Calculated properties

[r²SCAN] KCuPaS4 in P21/m: spectral width of the hyperbolic regime = 0.58 eV, interband ε2 averaged over 800–2500 nm = 2.2
[r²SCAN] intermetallic Ba2Ag2Ga3 in C2/m: spectral width of the hyperbolic regime = 0.00 eV, interband ε2 averaged over 800–2500 nm = 33
[r²SCAN] intermetallic Ta3W in P4/mmm: spectral width of the hyperbolic regime = 0.00 eV, interband ε2 averaged over 800–2500 nm = 12
[r²SCAN] scandium iridium oxide (Sc3IrO) in Cmcm: spectral width of the hyperbolic regime = 0.00 eV, interband ε2 averaged over 800–2500 nm = 29
[r²SCAN] intermetallic LaMg9Al3 in C2/m: spectral width of the hyperbolic regime = 0.00 eV, interband ε2 averaged over 800–2500 nm = 66
[r²SCAN] intermetallic LaIrGa5 in P4/mmm: spectral width of the hyperbolic regime = 0.00 eV, interband ε2 averaged over 800–2500 nm = 31
[r²SCAN] intermetallic CaAlSn in Pnma: spectral width of the hyperbolic regime = 0.00 eV, interband ε2 averaged over 800–2500 nm = 29
[r²SCAN] strontium nickel germanide (SrNiGe) in C2/m: spectral width of the hyperbolic regime = 0.00 eV, interband ε2 averaged over 800–2500 nm = 24
[r²SCAN] intermetallic Sc4MgRhCu2 in R-3m: spectral width of the hyperbolic regime = 0.00 eV, interband ε2 averaged over 800–2500 nm = 27
[r²SCAN] intermetallic SrCa5Zn4 in P4/mmm: spectral width of the hyperbolic regime = 0.00 eV, interband ε2 averaged over 800–2500 nm = 18
[r²SCAN] SrPdGe2 in R-3m: spectral width of the hyperbolic regime = 0.00 eV, interband ε2 averaged over 800–2500 nm = 17
[r²SCAN] intermetallic Sr2Pd4CuGa3 in P-4m2: spectral width of the hyperbolic regime = 0.00 eV, interband ε2 averaged over 800–2500 nm = 36
[r²SCAN] intermetallic SrAgZn in Pnma: spectral width of the hyperbolic regime = 0.00 eV, interband ε2 averaged over 800–2500 nm = 31
[r²SCAN] intermetallic Co3Cu2Al8 in Cmmm: spectral width of the hyperbolic regime = 0.00 eV, interband ε2 averaged over 800–2500 nm = 36
[r²SCAN] intermetallic BaMg11Pd in C2/m: spectral width of the hyperbolic regime = 0.00 eV, interband ε2 averaged over 800–2500 nm = 52
[r²SCAN] intermetallic MnPtAl in P6_3/mmc: spectral width of the hyperbolic regime = 0.00 eV, interband ε2 averaged over 800–2500 nm = 22